Calculated properties

Compound	Space group	Case	Method	Result
Sn2S3Se	P3m1	-1.2% biaxial strain in the (0001) plane	PBEsol+D3	electron effective mass 0.32 electron masses
Hf2SnO6	P-3m1, No. 164	-	DFT-PBEsol	volume 10.8 Å³ per atom
Al7N4P3	R3m, No. 160	in the unit cell of Ga7N4P3	DFT-PBE	calculated band gap 0.00 eV
ordered Ge0.5Si2.5N4	I-4, No. 82	+0.8% (001) biaxial strain	DFT-PBE	strain normal to the (001) plane -0.838 %